DFT results

HISS run on substitutional N on an As site near the Al2O3/In0.5Ga0.5As(001) interface with As-terminated In0.5Ga0.5As, 3.8 Å into the In0.5Ga0.5As from interface 1, the upper As-terminated (001) face of In0.5Ga0.5As against Al2O3 (remark: one site in one model; shallow levels aren't counted) finished: q (E_VBM ≤ E_F ≤ E_CBM, In0.5Ga0.5As) = 0.00 e